rev-vdW-DF2//r²SCAN+rVV10 predicts that the reaction Hf(NMe2)4 → Hf(NMe2)3* + NMe2* (Hf(NMe2)4 = tetrakis(dimethylamido)hafnium) on clean Pt(111) surface (supercell area of 1.07 nm²) (remark: not checked against measurements; its electronic state is in doubt) has a reaction energy (from the separated reactants to the adsorbed products, with the surface annealed) of -2.98 eV.
r²SCAN+rVV10//rev-vdW-DF2 predicts that the surface reaction Si$_2$H$_6$* + F* → SiH$_3$SiH$_2$* + HF* on the Si-terminated (112) surface of tetragonal WSi$_2$ (remark: not checked against measurements) has a reaction energy (each species adsorbed separately) of 0.87 eV.
r²SCAN+rVV10//rev-vdW-DF2 gives the surface dissociation step Ti(NH$_3$)Cl$_2$* + * → Ti(NH$_2$)Cl$_2$* + H* on N/Ti-terminated TiN(100) (remark: this method puts whole depositions too far uphill) a reaction energy (each species adsorbed separately) of -0.46 eV.
rev-vdW-DF2//r²SCAN+rVV10 gives the reaction Ru(chd)(CO)3 → Ru(chd)(CO)2* + CO* (Ru(chd)(CO)3 = tricarbonyl(1,3-cyclohexadiene)ruthenium) at a full inhibitor layer of ethanol (bound by EtOH → C2H5O* + ½ H2; 5.7 per nm²) on clean Ru(0001) surface (supercell area of 1.57 nm²) (remark: not checked against measurements; a spectator ligand has slipped on or left its metal; the inhibitors move aside, over an unknown barrier) a reaction energy (from the separated reactants to the adsorbed products) of -1.44 eV.